First-principles data

PBEsol on r²SCAN+rVV10 geometries gives a freestanding ZrO2 membrane with (010) faces and 6 cation layers, derived from the polar oIII polymorph (Pca2_1) (polar axis c, with 2 H2O taken up on each face per 27 Å² cell) (remark: not checked against measurements) a ΔE vs. bulk m-phase (P21/c) and free H2O at 0 K of 3.7 meV per cation and a total energy of the corresponding bulk phase relative to the bulk m-phase (P21/c) of 52.3 meV per cation.